Computed values

[GW (G₀W₀@r²SCAN)] tetragonal CdGeRb₂Se₄ (I-4, #82), +1.5% [100]/[001] shear strain: calculated band gap Eg = 3.01 eV
[rigid-ion Morse (force field)] cubic Li₂O₈Ti₃Zn (P2₁3, #198), +1.6% equibiaxial strain in (001): average volume per atom = 10.7 Å^3/atom